Crystal  Case  Method  Remark  Result
clean Ru(0001) surface  reaction Hf(NMe2)4 → Hf(NMe2)3* + NMe2* (Hf(NMe2)4 = tetrakis(dimethylamido)hafnium) at a full inhibitor layer of CF3COOH (bound by CF3COOH → C2O2F3* + ½ H2; 6.3 per nm²), less one molecule per cell,, 1.57 nm² cell, gas at 10 Pa  transition-state theory on optB88-vdW//r2SCAN+rVV10  not checked against measurements; the adsorbed precursor is ionized, so this holds only at about one per cell; the inhibitors move aside, over an unknown barrier; with estimated vibrations  log10 of the net turnover frequency in s⁻¹ at 150 °C, neglecting competing reactions -17.8; log10 of the net turnover frequency in s⁻¹ at 250 °C, neglecting competing reactions -15.7; log10 of the net turnover frequency in s⁻¹ at 350 °C, neglecting competing reactions -14.3
W native oxide, modeled as a-WO₃ with 4.1 OH/nm²  reaction [C4H9O3P]H* + Ru(EtCp)2 → [C4H9O3P]Ru(EtCp)* + EtCpH (Ru(EtCp)2 = bis(ethylcyclopentadienyl)ruthenium) at a full inhibitor layer of butylphosphonic acid (bound by BuPO3H2 + OH* → PC4H10O3* + H2O; 1.4 per nm²), 1.46 nm² cell, gas at 10 Pa  transition-state theory on HSE06-D3(BJ)//r2SCAN+rVV10  not checked against measurements; its electronic state is in doubt; may be too low, as electrons probably enter the slab's coarsely sampled conduction band; one patch of a glass that a learned potential made; with estimated vibrations  log10 of the net turnover frequency in s⁻¹ at 150 °C, neglecting competing reactions -24.7; log10 of the net turnover frequency in s⁻¹ at 250 °C, neglecting competing reactions -20.2; log10 of the net turnover frequency in s⁻¹ at 350 °C, neglecting competing reactions -17.1
clean W(110) surface  reaction HfCl4 → HfCl3* + Cl* at a full inhibitor layer of butylphosphonic acid (bound by BuPO3H2 → PC4H10O3* + ½ H2; 5.4 per nm²), less one molecule per cell,, 1.48 nm² cell, gas at 10 Pa  transition-state theory on rev-vdW-DF2//r2SCAN+rVV10  not checked against measurements; from a constrained structure, not a true saddle; the inhibitors move aside, over an unknown barrier; the product can fall back, so it assumes a further step that takes 1 s; the reference layer relaxed to a lower form; the top may be a constrained point on the way into the layer; with estimated vibrations  log10 of the net turnover frequency in s⁻¹ at 150 °C, neglecting competing reactions -11.8; log10 of the net turnover frequency in s⁻¹ at 250 °C, neglecting competing reactions -12.3; log10 of the net turnover frequency in s⁻¹ at 350 °C, neglecting competing reactions -12.5
clean Cu(111) surface  reaction [CH3O3S]* + Ru(tmm)(CO)3 → [CH3O3S]Ru(tmm)(CO)2* + CO (Ru(tmm)(CO)3 = tricarbonyl(trimethylenemethane)ruthenium) at a full inhibitor layer of methanesulfonic acid (bound by MeSO3H → CH3SO3* + ½ H2; 5.4 per nm²), less one molecule per cell,, 1.48 nm² cell, gas at 10 Pa  transition-state theory on rev-vdW-DF2//r2SCAN+rVV10  not checked against measurements; the reference layer relaxed to a lower form; with estimated vibrations  log10 of the net turnover frequency in s⁻¹ at 150 °C, neglecting competing reactions -16.2; log10 of the net turnover frequency in s⁻¹ at 250 °C, neglecting competing reactions -13.2; log10 of the net turnover frequency in s⁻¹ at 350 °C, neglecting competing reactions -11.2
amorphous Si3N4 with 4.3 NH2 and 4.3 NH per nm²  reaction [C5H7O2]* + Hf(OiPr)4 → OiPr* + [C5H7O2]Hf(OiPr)3 (Hf(OiPr)4 = tetraisopropoxohafnium) at a full inhibitor layer of acetylacetone (enol) (bound by Hacac + NH2* → C5H7O2* + NH3; 3.4 per nm²), 1.16 nm² cell, gas at 10 Pa  transition-state theory on ωB97M-V//r2SCAN+rVV10  not checked against measurements; crowded by its periodic images; from a constrained structure, not a true saddle; its edge-sharing tetrahedra may be unusually reactive; one patch of a glass that a learned potential made; the final products' energy is unknown; the slab has a lower form; with estimated vibrations  log10 of the net turnover frequency in s⁻¹ at 150 °C, neglecting competing reactions -53.7; log10 of the net turnover frequency in s⁻¹ at 250 °C, neglecting competing reactions -44.7; log10 of the net turnover frequency in s⁻¹ at 350 °C, neglecting competing reactions -38.5
Cu₂O(100) model of the Cu native oxide, with 5.6 bridging OH sites per nm²  reaction OH* + Hacac → acac* + H2O (Hacac = acetylacetone (enol)), 1.43 nm² cell, gas at 10 Pa  transition-state theory on HSE06-D3(BJ)//r2SCAN+rVV10  r2SCAN+rVV10 missed its lab check on sticking probabilities  log10 of the net turnover frequency in s⁻¹ at 150 °C, neglecting competing reactions -2.9; log10 of the net turnover frequency in s⁻¹ at 250 °C, neglecting competing reactions -2.5; log10 of the net turnover frequency in s⁻¹ at 350 °C, neglecting competing reactions -2.1; log10 of the net turnover frequency in s⁻¹ at 450 °C, neglecting competing reactions -1.9
amorphous SiO2 with 4.1 OH per nm²  reaction O-H* + HfCp(NMe2)3 → O-Hf(C5H5)(NMe2)2* + HNMe2 (HfCp(NMe2)3 = (cyclopentadienyl)tris(dimethylamido)hafnium) at a full inhibitor layer of (dimethylamino)trimethylsilane (bound by SiMe3(NMe2) + H* → SiC3H9* + C2H7N; 2.8 per nm²), less one molecule per cell,, 1.45 nm² cell, gas at 10 Pa  transition-state theory on r2SCAN+rVV10  not checked against measurements; one patch of a glass that a learned potential made; the slab has a lower form; with estimated vibrations  log10 of the net turnover frequency in s⁻¹ at 150 °C, neglecting competing reactions 2.6; log10 of the net turnover frequency in s⁻¹ at 250 °C, neglecting competing reactions 1.4; log10 of the net turnover frequency in s⁻¹ at 350 °C, neglecting competing reactions 0.6
amorphous Al₂O₃ with 7.2 OH/nm²  reaction C3H7Cl2Si* + H* → C3H8 + Cl2Si* at a full inhibitor layer of trichloro(propyl)silane (bound by Si(nPr)Cl3 + H* → SiC3H7Cl2* + HCl; 2.7 per nm²), 1.11 nm² cell  transition-state theory on r2SCAN+rVV10  this method missed its lab check on layers' densities and losses; a lower path may exist; one patch of a glass that a learned potential made; the loss may only thin the layer; the saddle may be that of another motion; the slab has a lower form; with estimated vibrations  log10 of the net turnover frequency in s⁻¹ at 150 °C, neglecting competing reactions -14.9; log10 of the net turnover frequency in s⁻¹ at 250 °C, neglecting competing reactions -9.7; log10 of the net turnover frequency in s⁻¹ at 350 °C, neglecting competing reactions -6.1; log10 of the net turnover frequency in s⁻¹ at 450 °C, neglecting competing reactions -3.5
bare Mo(110)  reaction EtSH → C2H5S* + H* (by C-H scission; EtSH = ethanethiol), 1.12 nm² cell, gas at 10 Pa  transition-state theory on r2SCAN+rVV10  this method missed its lab check on sticking probabilities; assumes that the H is carried off; with estimated vibrations  log10 of the net turnover frequency in s⁻¹ at 150 °C, neglecting competing reactions 4.5; log10 of the net turnover frequency in s⁻¹ at 250 °C, neglecting competing reactions 4.5; log10 of the net turnover frequency in s⁻¹ at 350 °C, neglecting competing reactions 4.4; log10 of the net turnover frequency in s⁻¹ at 450 °C, neglecting competing reactions 4.4
amorphous HfO₂ with 6.7 OH/nm²  reaction [C3H7O]* + HfCp(NMe2)3 → NMe2* + [C3H7O]Hf(C5H5)(NMe2)2 (HfCp(NMe2)3 = (cyclopentadienyl)tris(dimethylamido)hafnium) at a full inhibitor layer of isopropanol (bound by iPrOH + OH* → C3H7O* + H2O; 5.0 per nm²), less one molecule per cell,, 1.19 nm² cell, gas at 10 Pa  transition-state theory on rev-vdW-DF2//r2SCAN+rVV10  not checked against measurements; from a constrained structure, not a true saddle; one patch of a glass that a learned potential made; the final products' energy is unknown; with estimated vibrations  log10 of the net turnover frequency in s⁻¹ at 150 °C, neglecting competing reactions -52.8; log10 of the net turnover frequency in s⁻¹ at 250 °C, neglecting competing reactions -44.1; log10 of the net turnover frequency in s⁻¹ at 350 °C, neglecting competing reactions -38.1
TiN(100) (clean surface)  reaction Ru(C6H6)(chd) → Ru(chd)* + C6H6* (Ru(C6H6)(chd) = (benzene)(1,3-cyclohexadiene)ruthenium) at a full inhibitor layer of butanethiol (bound by BuSH → C4H9S* + ½ H2; 5.6 per nm²), 1.78 nm² cell, gas at 10 Pa  transition-state theory on r2SCAN+rVV10  not checked against measurements; from a constrained structure, not a true saddle; its electronic state is in doubt; the final products' energy is unknown; the inhibitors move aside, over an unknown barrier; the reference layer relaxed to a lower form; with estimated vibrations  log10 of the net turnover frequency in s⁻¹ at 150 °C, neglecting competing reactions -73.1; log10 of the net turnover frequency in s⁻¹ at 250 °C, neglecting competing reactions -59.3; log10 of the net turnover frequency in s⁻¹ at 350 °C, neglecting competing reactions -50.0
amorphous TiO₂ with 4.1 OH/nm²  reaction EtOH → OEt* + H* (by O-H scission; EtOH = ethanol), 1.46 nm² cell, gas at 10 Pa  transition-state theory on HSE06-D3(BJ)//r2SCAN+rVV10  r2SCAN+rVV10 missed its lab check on sticking probabilities; one patch of a glass that a learned potential made; the product can fall back, so it assumes a further step that takes 1 s; the saddle may be that of another motion; with estimated vibrations  log10 of the net turnover frequency in s⁻¹ at 150 °C, neglecting competing reactions -6.6; log10 of the net turnover frequency in s⁻¹ at 250 °C, neglecting competing reactions -7.7; log10 of the net turnover frequency in s⁻¹ at 350 °C, neglecting competing reactions -8.5; log10 of the net turnover frequency in s⁻¹ at 450 °C, neglecting competing reactions -9.0